Computed values

formula, symmetry, theory, calculated E_gap [eV]
K2ReN3, #63, r²SCAN+rVV10, 0.74